Calculated properties

compound, symmetry, case, theory, remark, ionization potential [eV]
(101̄1) CaTiO₃ surface, R3̄, 4.4 Å slab, PBEsol, -, 5.07
(100) Zr₂PdSe₆ surface, C2/m, 9.9 Å slab, WC, -, 5.07
(001) TaTi₂O₆ surface, P4₂/mnm, 17.9 Å slab, PBEsol, -, 3.83
(112̄0) InAlBP₃ surface, P3m1, 5.6 Å slab, rMS-RPBEl, -, 4.91
Mo₄S₅Se₂Te, -, "neutral vacancy on the selenium sublattice (site 2 of 2) in a sheet, supercell of 36 atoms", SOGGA, doubtful, 5.23
(100) VHfTaO₆ surface, P4₂nm, 4.7 Å slab, r2SCAN, -, 4.99
BeTl2GeTe4, I-42m, "(001) surface, 13.1 Å film", HSEsol, -, 5.12
(001) scheelite-type NaReO₄ surface, -, 11.5 Å slab, HSE06@PBE, -, 9.23
(111) antifluorite Mg₂C surface, -, 12.5 Å slab, r2SCAN, -, 3.00
(001) Pb₂PdCl₆ surface, P2₁/c, 8.1 Å slab, rev-vdW-DF2, -, 6.54
CoAlCl₆, -, two-dimensional (2D) nanosheet, SCAN+rVV10, -, 7.77
(110) Pb₄SnS₅ surface, C2/m, 7.8 Å slab, mBEEF, -, 5.13
La₂OS₂, -, "(010) thin film, thickness ≈ 8 Å, indices referred to the ordered cell, Se substituted for the outermost S", r2SCAN, -, 4.86
(112̄0) ordered MgSe₀.₅Te₀.₅ surface, R3̄m, 10.0 Å slab, MS2, -, 4.84
(100) MgPb₂SSe₂ surface, Imm2, 4.1 Å slab, LDA, -, 5.12
BiF3, Pnma, "(100) surface, 6.5 Å film", AM05, -, 7.58